Computed values

- hexagonal-diamond germanium [P63/mmc, #194], (0001)-oriented surface, H-terminated 6.7 Å slab: PBE film thickness t between the outermost non-hydrogen atom centers 4.079 Å, d_min (non-H atoms only) 2.477 Å
- SiSn [P-6m2], (0001) surface, 14.1 Å film, hydrogen-capped: PBE film thickness t between the outermost non-hydrogen atom centers 11.16 Å, d_min (non-H atoms only) 2.383 Å
- SnGe4 [C2/m], (100) surface, 18.2 Å film, hydrogen-capped: PBE film thickness t between the outermost non-hydrogen atom centers 17.11 Å, d_min (non-H atoms only) 2.444 Å
- c-silicon, (311)-oriented surface, H-terminated 9.8 Å slab: PBEsol film thickness t between the outermost non-hydrogen atom centers 8.546 Å, d_min (non-H atoms only) 2.342 Å
- zinc-blende SiGe, (110)-oriented surface, H-terminated 7.9 Å slab: PBE film thickness t between the outermost non-hydrogen atom centers 5.868 Å, d_min (non-H atoms only) 2.403 Å
- Sn3GeSi2 [Imm2, #44], (010)-oriented surface, H-terminated 6.5 Å slab: PBE film thickness t between the outermost non-hydrogen atom centers 4.288 Å, d_min (non-H atoms only) 2.497 Å
- lonsdaleite (carbon) [P63/mmc, #194], (10-11)-oriented surface, H-terminated 16.4 Å slab: PBE film thickness t between the outermost non-hydrogen atom centers 16.35 Å, d_min (non-H atoms only) 1.528 Å
- GeSi3 [P2/m], (100) surface, 12.8 Å film, hydrogen-capped: PBE film thickness t between the outermost non-hydrogen atom centers 10.37 Å, d_min (non-H atoms only) 2.360 Å
- SnSi2Ge3 [P3m1], (11-20) surface, 4.1 Å film, hydrogen-capped: PBEsol film thickness t between the outermost non-hydrogen atom centers 2.184 Å, d_min (non-H atoms only) 2.387 Å
- SnGeSi [Imm2, #44], (100)-oriented surface, H-terminated 6.2 Å slab: PBEsol film thickness t between the outermost non-hydrogen atom centers 4.226 Å, d_min (non-H atoms only) 2.340 Å
- Si3Ge2Sn [P3m1], (11-20) surface, 6.1 Å film, hydrogen-capped: PBE film thickness t between the outermost non-hydrogen atom centers 4.377 Å, d_min (non-H atoms only) 2.371 Å
- SnGe5 [Imm2, #44], (010)-oriented surface, H-terminated 6.2 Å slab: PBEsol film thickness t between the outermost non-hydrogen atom centers 4.196 Å, d_min (non-H atoms only) 2.437 Å
- Ge3Si [P-4m2, #115], (100)-oriented surface, H-terminated 13.9 Å slab: PBEsol film thickness t between the outermost non-hydrogen atom centers 11.91 Å, d_min (non-H atoms only) 2.393 Å
- SnSi3 [Fmm2, #42], (010)-oriented surface, H-terminated 4.8 Å slab: PBEsol film thickness t between the outermost non-hydrogen atom centers 3.500 Å, d_min (non-H atoms only) 2.359 Å
- 3C-silicon carbide [F-43m, #216], (110)-oriented surface, H-terminated 15.4 Å slab: r²SCAN film thickness t between the outermost non-hydrogen atom centers 13.83 Å, d_min (non-H atoms only) 1.864 Å
- Sn2SiGe3 [Imm2, #44], (100)-oriented surface, H-terminated 8.3 Å slab: PBEsol film thickness t between the outermost non-hydrogen atom centers 6.348 Å, d_min (non-H atoms only) 2.391 Å
- SnSi2 [P-3m1, #164], (11-20)-oriented surface, H-terminated 4.1 Å slab: PBE film thickness t between the outermost non-hydrogen atom centers 2.226 Å, d_min (non-H atoms only) 2.357 Å
- Sn3Ge2Si [P3m1, #156], (11-20)-oriented surface, H-terminated 8.6 Å slab: PBEsol film thickness t between the outermost non-hydrogen atom centers 6.866 Å, d_min (non-H atoms only) 2.412 Å
- Si3CGe2 [I-4m2, #119], (100)-oriented surface, H-terminated 5.5 Å slab: PBEsol film thickness t between the outermost non-hydrogen atom centers 3.934 Å, d_min (non-H atoms only) 1.988 Å
- GeSi5 [P3m1], (11-20) surface, 5.9 Å film, hydrogen-capped: PBE film thickness t between the outermost non-hydrogen atom centers 3.933 Å, d_min (non-H atoms only) 2.353 Å
- Si2GeSn [P3m1, #156], (11-20)-oriented surface, H-terminated 8.1 Å slab: PBEsol film thickness t between the outermost non-hydrogen atom centers 6.305 Å, d_min (non-H atoms only) 2.358 Å
- SnGe [Pmma], (001) surface, 6.2 Å film, hydrogen-capped: PBEsol film thickness t between the outermost non-hydrogen atom centers 4.337 Å, d_min (non-H atoms only) 2.534 Å
- GeSi2 [Imm2, #44], (010)-oriented surface, H-terminated 5.9 Å slab: PBE film thickness t between the outermost non-hydrogen atom centers 3.860 Å, d_min (non-H atoms only) 2.360 Å
- wurtzite tin carbide, (10-10)-oriented surface, H-terminated 12.3 Å slab: PBEsol film thickness t between the outermost non-hydrogen atom centers 10.23 Å, d_min (non-H atoms only) 2.157 Å